{"formula": "SmEuCuS₃", "sg": "Pnma", "xc": "r²SCAN", "mean Bader atomic volume of samarium [Å3]": 17.3, "mean Bader atomic volume of europium [Å3]": 19.9, "mean Bader atomic volume of copper [Å3]": 13.2, "mean Bader atomic volume of sulfur [Å3]": 27.1}
{"formula": "BiPtSbO₆", "sg": "P3̄1c", "xc": "r²SCAN", "mean Bader atomic volume of bismuth [Å3]": 17.9, "mean Bader atomic volume of platinum [Å3]": 12.6, "mean Bader atomic volume of antimony [Å3]": 9.2, "mean Bader atomic volume of oxygen [Å3]": 13.4}
{"formula": "SrAgTe₂Se₄", "sg": "I4̄2m", "xc": "r2SCAN+rVV10", "mean Bader atomic volume of silver [Å3]": 21.0, "mean Bader atomic volume of strontium [Å3]": 20.1, "mean Bader atomic volume of tellurium [Å3]": 28.3, "mean Bader atomic volume of selenium [Å3]": 29.1}
{"formula": "Ca₂Cu₇In₁₂", "sg": "P3̄", "xc": "r²SCAN", "mean Bader atomic volume of calcium [Å3]": 15.5, "mean Bader atomic volume of copper [Å3]": 18.3, "mean Bader atomic volume of indium [Å3]": 22.8}
{"formula": "NiSnP", "sg": "P21/c", "xc": "r²SCAN", "mean Bader atomic volume of nickel [Å3]": 12.4, "mean Bader atomic volume of tin [Å3]": 19.7, "mean Bader atomic volume of phosphorus [Å3]": 18.2}
{"formula": "Ho₄Po₃S₄", "sg": "C2/m", "xc": "r2SCAN+rVV10", "mean Bader atomic volume of holmium [Å3]": 16.1, "mean Bader atomic volume of polonium [Å3]": 42.8, "mean Bader atomic volume of sulfur [Å3]": 27.7}
{"formula": "CeIr₂Zn₂₀", "sg": "Fd3̄m", "xc": "r²SCAN", "mean Bader atomic volume of cerium [Å3]": 19.8, "mean Bader atomic volume of iridium [Å3]": 19.8, "mean Bader atomic volume of zinc [Å3]": 14.7}
{"formula": "Cu8Zn2Al", "sg": "Immm", "xc": "r²SCAN", "mean Bader atomic volume of copper [Å3]": 13.2, "mean Bader atomic volume of zinc [Å3]": 13.7, "mean Bader atomic volume of aluminum [Å3]": 6.5}
{"formula": "Ru₂GaGe", "sg": "Fm3̄m", "xc": "r²SCAN", "mean Bader atomic volume of ruthenium [Å3]": 15.6, "mean Bader atomic volume of gallium [Å3]": 10.5, "mean Bader atomic volume of germanium [Å3]": 12.2}
{"formula": "V4Ru5Ge", "sg": "P4/mmm", "xc": "r²SCAN", "mean Bader atomic volume of vanadium [Å3]": 9.3, "mean Bader atomic volume of ruthenium [Å3]": 17.1, "mean Bader atomic volume of germanium [Å3]": 12.1}
{"formula": "Ca₂Pt₆B", "sg": "Fm3̄m", "xc": "r²SCAN", "mean Bader atomic volume of calcium [Å3]": 10.9, "mean Bader atomic volume of platinum [Å3]": 19.3, "mean Bader atomic volume of boron [Å3]": 5.5}
{"formula": "LaHfCu₁₀", "sg": "Pmmm", "xc": "r²SCAN", "mean Bader atomic volume of lanthanum [Å3]": 20.8, "mean Bader atomic volume of hafnium [Å3]": 15.2, "mean Bader atomic volume of copper [Å3]": 13.8}